excess hydrogen atom in a-Ru70Ta30, in one cell, at the most stable site, with nearby atoms Ru 1.84, Ru 1.85, Ru 2.02, Ta 2.31, Ta 2.48 Å away
functional: r²SCAN
remark: a learned potential made the glass
net Bader charge of the hydrogen atom: -0.27 e
approx. partial volume V_H: 1.4 Å³
greatest distance moved by a host atom (one of the ruthenium atoms): 0.15 Å

copper (Cu) in No. 225, decohesion at a (100) layer of interstitial hydrogen atoms, H coverage 3.92 atoms nm⁻² or 1 per 4 primitive 1×1 cells, no net cell charge, cleavage through a 1.79 Å interlayer gap, H on the relaxed free surface after separation
functional: r²SCAN
H Bader charge: -0.30 e
minimum H-Cu distance: 1.857 Å
H height above the topmost host atom: 0.57 Å

an O vacancy holding one H in amorphous In-Ge oxide (In:Ge = 5:1), charge 0, with H bonded to In at 1.85 Å, In at 2.04 Å, and 2.89 Å from the nearest O
functional: r²SCAN
remark: a learned potential made the glass
H Bader charge: -0.46 e

an O vacancy holding one H in amorphous In-Sb oxide (In:Sb = 5:1), charge 0, with H bonded to Sb at 2.05 Å, In at 2.14 Å, and 2.43 Å from the nearest O
functional: r²SCAN
remark: a learned potential made the glass
H Bader charge: -0.40 e

O vacancy capturing one H in amorphous Sn-Zn-O (Sn:Zn = 1:1), one H–Zn bond (1.71 Å) and one H–Sn bond (2.12 Å), first O neighbour of H at 2.69 Å, defect in the 0 charge state
functional: r²SCAN
remark: a learned potential made the glass
H Bader charge: -0.41 e